Simulation summary

HSE06 on r2SCAN geometries predicts that an In atom (with a share of the trapped electrons; neighbours O at 2.17, 2.23, 2.29 and 2.30 Å; nearest metal Zn at 3.01 Å; 4.04 Å from the defect) at interstitial H (charge -1; as a hydroxyl; nearest metals Ga at 2.3 Å, Zn at 2.4 Å, Zn at 2.7 Å, Ga at 2.8 Å and In at 2.9 Å) in low-density non-crystalline InGaZnO$_4$ (mass density 5.53 g/cm³) (remark: such values missed their lab check, which had only other elements; a learned potential made the glass; metals trap two of the electrons, and in HSE06 such forms are almost never as stable as charge +1; the sign means little, as η is near 1) has a ¹¹⁵In quadrupolar coupling constant C_Q of -272 MHz and an asymmetry parameter η of the electric field gradient tensor of 0.96.